DFT results

PtNi2Te3Se3 (R3) by rev-vdW-DF2 -> E_f -0.30 eV/atom
BeCdHgTe3 (P3m1) by HSE06 hybrid DFT -> theoretical Eg (direct) 1.231 eV, directionally averaged hole effective mass (harmonic mean) 0.212 mₑ
NiAg3O6 (Cmmm) by CHGNet 0.3.0 (machine-learned potential) (remark: doubtful: it relaxed to a cell whose proportions differ from the given one's by over 8%; without LO-TO splitting) -> ω_max(Γ) 582 cm-1
H3Se2 (P1), under 4 GPa by HSE06+D3 -> lattice constant a 3.880 Å, lattice parameter b 5.251 Å, unit-cell parameter c 7.059 Å, density 3.872 g/cm^3, average nearest-neighbour interatomic distance 1.478 Å, distance from selenium to the closest atom in its first coordination shell 1.465 Å